Crystal; Symmetry; Case; Method; Remark; Surface energy [J/m2]
monoclinic AsS₂; P2₁, #4; (21-2) surface plane; r2SCAN+rVV10; -; 0.22
orthorhombic PdTiZr; Amm2, #38; (013) surface plane; DFT-r2SCAN; -; 1.78
monoclinic TaAlSrO₅; C2/c, #15; (20-1) surface plane; DFT-r2SCAN; -; 1.21
orthorhombic Y₂Te₃; Fddd, #70; (103) surface plane; DFT-r2SCAN; -; 0.39
alpha-Ga₅Fe₆; -; (201) surface plane; DFT-r2SCAN; -; 1.66
Hf3ZnSi3; C2/m; (001) surface; DFT-r2SCAN; -; 1.52
monoclinic Mo₈W₂Nb; C2/m, #12; (20-1) surface plane; DFT-r2SCAN; -; 3.33
rhombohedral AgSbTe₂; -; (11-23) surface plane; DFT-r2SCAN; perhaps lowered by a distortion; 0.27
chalcopyrite MgSiAs₂; -; (103) surface plane; r2SCAN+rVV10; -; 0.97
SiSe; Cmcm; (010) surface; DFT-r2SCAN; -; 0.04
orthorhombic AlTiGe; Cmcm, #63; (010) surface plane; DFT-r2SCAN; -; 1.10
hexagonal InTe; P6₃/mmc, #194; (0001) surface plane; r2SCAN+rVV10; -; 0.12
monoclinic Cd₅Na₇; C2/m, #12; (010) surface plane; r2SCAN+rVV10; -; 0.45
orthorhombic AlCuNi; Cmcm, #63; (131) surface plane, no spin; DFT-r2SCAN; -; 1.79
Pr6N5; C2/m; (10-1) surface; DFT-r2SCAN; -; 0.84
orthorhombic Rb₃SbSe₄; Pnma, #62; (010) surface plane; r2SCAN+rVV10; -; 0.26
cotunnite-type CaH₂; -; (100) surface plane; r2SCAN+rVV10; -; 0.74
cubic Al₂Gd; Fd-3m, #227; (110) surface plane; DFT-r2SCAN; -; 1.39
Γ-Zn₉Fe₄; -; (110) surface plane; DFT-r2SCAN; -; 1.27
trigonal Ba₃P₂S₈; P-3m1, #164; (10-10) surface plane; DFT-r2SCAN; -; 0.32
MgB4; Pnma; (101) surface; DFT-r2SCAN; -; 2.10
orthorhombic Rh₃Sc₂Ge₅; Cmc2₁, #36; (010) surface plane; DFT-r2SCAN; -; 1.09
Sr3Pd3Sn; Cmcm; (010) surface; r2SCAN+rVV10; -; 0.80
orthorhombic Bi₂O₅B; Cmc2₁, #36; (311) surface plane; DFT-r2SCAN; -; 0.51